Simulation summary

According to DFT (r2SCAN), CuAu-ordered GaAlAs2 has an ab-plane hole mass of 0.44 m_e and a hole effective mass along c of 0.45 m_e. At the DFT (r2SCAN) level, MoO3 in Cmcm, orthorhombic shows a hole effective mass along the b axis of 1.6 m_e, a hole effective mass along [100] of 1.7 m_e and a hole effective mass along c of 1.9 m_e. At the r²SCAN+rVV10 level, BaPuBr6 in R-3 shows a Pu magnetic moment of 4.02 μB and a Br magnetic moment of -0.04 μB. At the DFT (r2SCAN) level, Mg2Pt4Cu2B in I4/mmm shows a CIELAB lightness L* of 78, a redness (a*) of -2, a colour coordinate b* of -3 and a chroma C* of 4. According to DFT (r2SCAN), RbSr4(BO3)3 in Ama2, orthorhombic has a conduction-band density-of-states effective mass of 0.49 m_e, an effective conduction band density of states (300 K) of 8.5e+18 cm⁻³, a CB1–CB2 separation of 0.73 eV, a valence-band hole effective mass of 9.2 m_e, a valence band DOS mass of 8.5 m_e and a valence-band effective DOS at 300 K of 6.2e+20 cm⁻³. According to hybrid DFT (HSE06), Ra3U2N6 in I4/mmm, tetragonal has a theoretical energy band gap of 0.28 eV. According to DFT (r2SCAN), TiRhZn6 in P-6m2, hexagonal has a wavelength of the dip in reflectivity of 490 nm and a dip reflectivity R_dip of 44 %. At the DFT (r2SCAN) level, Ba2AlGe3 in Pmm2, orthorhombic shows a reflectance at 450 nm of 40 %, a reflectance at 550 nm of 41 %, a reflectance at 633 nm of 35 % and a reflectance at 650 nm of 34 %.